Formula & Symmetry & Case & measured & Method & Néel temperature by linear response [K] \\
\hline
Ruddlesden–Popper Sr$_3$Co$_2$O$_5$Cl$_2$ & - & - & - & r²SCAN linear response, Monte Carlo & 593 \\
Li2AlMoO4 & P2/c & transition: Néel & - & r²SCAN+U linear response, Monte Carlo & 608 \\
VCo2Ga5 & P42/m & transition: Néel & - & PBE linear response, Monte Carlo & 253 \\
Fe$_3$O$_2$F$_5$ & C2 & transition: Néel & - & r²SCAN linear response, Monte Carlo & 609 \\
CoS & F-43m & - & CoS (P63/mmc): Néel temperature 358 K & r²SCAN linear response, Monte Carlo & 88 \\
K$_2$RuNbO$_6$ & P4/mmm & transition: Néel & - & r²SCAN linear response, Monte Carlo & 421 \\
K$_2$CoPdF$_6$ & P4/m & transition: Néel & - & PBE linear response, Monte Carlo & 508 \\
NaOsO$_3$ & R$\bar{3}$c & - & NaOsO3 (GdFeO3 type perovskite, Pnma): Néel temperature 410 K (coincides with metal-insulator transition) & r²SCAN linear response, Monte Carlo & 738 \\